First-principles data

According to PBEsol, GdYPt<sub>2</sub>Sn<sub>2</sub> (space group R3m) has a net moment of 1.26 μB/atom.
At the PBE level, Cs<sub>3</sub>CoBr<sub>5</sub> (space group I4/mcm) (+1% biaxial strain in the (001) plane) shows a net moment of 0.33 μB/atom.
At the AM05 level, ThCr2Si2-type LaCo<sub>2</sub>P<sub>2</sub> (spins alternating (100) planes) shows a net moment of 0.00 μB/atom. As measured, LaCo2P2 (I4/mmm) has a saturation moment per atom of 0.16 μB.
According to r2SCAN, CuCoNi (space group I4mm) has a net moment of 0.80 μB/atom.
At the r2SCAN level, LaFe<sub>3</sub>B<sub>4</sub>O<sub>12</sub> (space group R32) (+0.75% biaxial strain in the (0001) plane) (remark: not the ground state) shows a net moment of 0.75 μB/atom.
At the r2SCAN+rVV10 level, TiV<sub>2</sub>RuO<sub>6</sub> (space group R3) shows a net moment of 0.40 μB/atom.
At the PBEsol level, Fe<sub>2</sub>Ni (space group I4/mmm) shows a net moment of 1.81 μB/atom.
At the PBE level, K2CdCoP2 (space group Cmce) shows a net moment of 0.00 μB/atom.